Calculated properties

- second intermediate in the aqueous cleavage of the Si-Si bond of Si(SiH3)2(OH)-SiH3 (a cluster model of silicon) by HF, 1 further explicit water, etchant at 1 mol/L, associative path; at this point: with the bond broken and a new group on the center: ωB97M-V/SMD//B3LYP-D4 Wiberg bond order between the central Si and the leaving Si 0.03, IAO-derived charge of the silicon center 1.08 e, leaving Si atom charge (IAO) -0.24 e, Si-F Wiberg bond order (new bond) 0.59
- vacant O site in a stack of non-crystalline SiO2 between TaN(001) contacts with 4.0×10¹⁴ more O atoms per cm², distance to the outermost electrode plane 2.0 Å, interface 2, neighbours: 1 Si, 1 Ta, sheet density 8.0×10¹³ cm⁻²: r²SCAN (remark: one site in one model) defect-induced gain in Bader electrons of the electrode 0.27, closest Si···Ta contact across the vacant site 2.84 Å
- appearance of Cl⁺ from gaseous Ta(GeH3)Cl4 under electron impact (co-products: Ta(GeH3)Cl3 + 2 e⁻): ωB97M-V//ωB97X-D3(BJ) (remark: not checked against measurements) thermochemical threshold at 0 K 16.77 eV
- gaseous MoI4⁺, doublet, cation of: molybdenum tetraiodide: ωB97X-D3(BJ) r(Mo-I) (center to ligand) 2.472 Å, minimum I-Mo-I angle 108 deg, widest angle at molybdenum between two Mo–I bonds 110 deg
- a-In–Ga–Zn–O with cation ratio In:Ga:Zn = 1:2:1, In atom (bonded to 5 O; 3.99 Å from the defect) at interstitial H (charge -1; as a hydroxyl; nearest metals In at 2.6 Å, Ga at 2.6 Å, In at 2.6 Å, Ga at 2.9 Å and Ga at 3.3 Å): r²SCAN (remark: such values missed their lab check, which had only other elements; a learned potential made the glass; metals trap two of the electrons, and in HSE06 such forms are almost never as stable as charge +1; includes a lasting rearrangement of the glass) ¹¹⁵In NQCC (C_Q) -159 MHz, η (EFG) 0.65
- clean (110) facet of Mo, reaction [C4H4N]* + MoO2Cl2 → Cl* + [C4H4N]MoO2Cl* at a full inhibitor layer of pyrrole (bound by pyrrole → C4H4N* + ½ H2; 4.6 per nm²), 1.54 nm² surface unit cell: optB88-vdW//r2SCAN+rVV10 (remark: not checked against measurements; from a constrained structure, not a true saddle; the adsorbed precursor is ionized, so this holds only at about one per cell) reaction barrier from the adsorbed state 0.96 eV
- single Na atom on freestanding 1H-WS2 monolayer with an S divacancy formed by removing the top and bottom S atoms of one column: r2SCAN+rVV10 (remark: this method missed its lab check) depth of the deepest binding site below the free-atom energy (positive if bound) 2.16 eV, E_TS (through-sheet penetration, free atom = 0) 5.29 eV, most favorable site energy measured from bulk sodium -1.02 eV, E_f of the penetration transition state (μ_Na = bulk Na) 6.42 eV, most favorable site energy, adatom on the perfect sheet as reference -1.11 eV, energy of the penetration transition state referenced to the adatom on the pristine sheet 6.34 eV
- a-In–Ga–Zn–O with cation ratio In:Ga:Zn = 5:1:6, O atom (of a hydroxyl; neighbours In at 2.14 Å (which has 5 O), In at 2.20 Å (6 O), Zn at 2.47 Å (5 O); H at 0.994 Å; 0.99 Å from the defect) at interstitial H (charge +1; as a hydroxyl; nearest metals In at 2.5 Å, In at 2.7 Å, In at 2.7 Å, Zn at 2.8 Å and Zn at 3.0 Å): r²SCAN (remark: not checked against measurements; a learned potential made the glass; without the cell's charged background, about 0.2 eV higher per unit of positive charge; with the core hole its sign may differ) initial-state O 1s core-level shift (CLS) from the mean O binding energy in the defect-free film 0.63 eV, O 1s binding energy shift without final-state effects, relative to the same atom in the absence of the defect 0.82 eV